First-principles data

orthorhombic TiAlFeO₅ in Cmc2₁, u: 12.0, double counting: following, bands: pbesol, kelvin: 600 by PBEsol+DMFT at 600 K with U = 12 eV -> magnetic ions' share of the states at the poorer edge of the gap by DMFT, taken as 0 if there is no gap or a wide band sets it 0.00 %
ZrGeO4 in I41/a by r2SCAN -> density 6.00 g/cm³, energy above competing phases -12 meV/atom, cohesive energy 6.26 eV/atom